First-principles data

[B3LYP-D4/C-PCM with 12 explicit outer waters] aqueous [WO3Cl2]³⁻, trigonal bipyramidal, doublet (remark: a species may have a lower form): av. W–Cl bond distance = 2.519 Å, average W–O distance to the oxo ligands = 1.841 Å, number of hydrogen bonds accepted from the solute by outer-shell water molecules = 0.00, number of H-bonds accepted by the solute from the outer waters = 10